Simulation summary

a-InGaZnO4 (low density, 5.24 g/cc), Zn atom (neighbours O at 1.91, 1.96 and 2.07 Å; H at 1.59 Å; nearest metal Zn at 2.85 Å; 1.59 Å from the defect) at an O vacancy holding one H (charge -1; as H on metal; the missing O was bonded to 1 Ga and 2 Zn; nearest metals Zn at 1.6 Å, Ga at 1.7 Å, Zn at 2.1 Å, Zn at 2.8 Å and Zn at 3.7 Å)
functional: HSE06 on r²SCAN geometries
remark: such values missed their lab check; a learned potential made the glass; it may ionize in a larger cell; metals trap two of the electrons, and in HSE06 such forms are almost never as stable as charge +1
zinc-67 quadrupolar coupling C_Q: 21.8 MHz
EFG tensor asymmetry: 0.12

amorphous In-Ga-Zn oxide (In:Ga:Zn = 1:3:2), Zn atom (bonded to 4 O; 3.83 Å from the defect) at an O vacancy (charge 0; the missing O was bonded to 1 In, 1 Ga and 2 Zn; nearest metals Ga at 1.4 Å, Zn at 1.4 Å, In at 2.5 Å, Zn at 2.7 Å and Zn at 3.4 Å)
functional: HSE06 on r²SCAN geometries
remark: such values missed their lab check; a learned potential made the glass
zinc-67 quadrupolar coupling C_Q: 9.6 MHz

a-GaZnO (Ga:Zn = 1:5), Zn atom (bonded to 4 O; 2.25 Å from the defect) at interstitial H (charge -1; as a hydroxyl; nearest metals Zn at 2.2 Å, Ga at 2.3 Å, Zn at 2.5 Å, Zn at 2.6 Å and Zn at 2.7 Å)
functional: LAK on r²SCAN geometries
remark: such values missed their lab check; a learned potential made the glass; metals trap two of the electrons, and in HSE06 such forms are almost never as stable as charge +1; includes a lasting rearrangement of the glass
zinc-67 quadrupolar coupling C_Q: -13.4 MHz

a-InZnO (In:Zn = 1:3), Zn atom (bonded to 4 O at 2.00 to 2.11 Å), quenched structure 4, no defects
functional: HSE06 on r²SCAN geometries
remark: such values missed their lab check; a learned potential made the glass
zinc-67 quadrupolar coupling C_Q: -18.3 MHz

amorphous multicomponent oxide with In, Ga and Zn cations in a mole ratio of 3:1:2, Zn atom (bonded to 4 O; to 5 O without the defect; 3.85 Å from the defect) at an O vacancy holding two H (charge 0; as two H on metals; the missing O was bonded to 2 In, 1 Ga and 1 Zn; nearest metals In at 2.1 Å, In at 2.1 Å, Ga at 2.3 Å, Zn at 2.8 Å and Ga at 3.3 Å)
functional: HSE06 on r²SCAN geometries
remark: such values missed their lab check; a learned potential made the glass; includes a lasting rearrangement of the glass
zinc-67 quadrupolar coupling C_Q: -23.6 MHz

amorphous multicomponent oxide with In, Ga and Zn cations in a mole ratio of 5:1:6, Zn atom (bonded to 4 O; 3.64 Å from the defect) at an O vacancy (charge +2; the missing O was bonded to 2 In and 2 Zn; nearest metals In at 2.2 Å, Zn at 2.2 Å, Zn at 2.2 Å, In at 2.3 Å and Zn at 3.6 Å)
functional: LAK on r²SCAN geometries
remark: such values missed their lab check; a learned potential made the glass; includes a lasting rearrangement of the glass
zinc-67 quadrupolar coupling C_Q: -13.4 MHz

amorphous multicomponent oxide with In, Ga and Zn cations in a mole ratio of 1:1:2, Zn atom (bonded to 4 O at 1.91 to 2.03 Å), quenched structure 5, no defects
functional: r²SCAN
remark: such values missed their lab check; a learned potential made the glass
zinc-67 quadrupolar coupling C_Q: 17.8 MHz
EFG tensor asymmetry: 0.15

amorphous In-Ga-Zn oxide (In:Ga:Zn = 2:1:1), Zn atom (bonded to 5 O; to 4 O without the defect; 2.35 Å from the defect) at interstitial H (charge +1; as a hydroxyl; nearest metals Zn at 2.3 Å, Ga at 2.4 Å, Zn at 2.9 Å, Zn at 3.0 Å and In at 3.0 Å)
functional: HSE06 on r²SCAN geometries
remark: such values missed their lab check; a learned potential made the glass; the structure isn't a minimum in HSE06
zinc-67 quadrupolar coupling C_Q: 16.1 MHz